DFT results

NiNb₂S₆ (C2/m, no. 12) was studied in PBEsol+DMFT, where its largest lasting moment of a d shell in the paramagnet equals 0.000 μB, its largest instantaneous moment of a d shell equals 1.647 μB and its mass enhancement of the quasiparticles equals 1.081.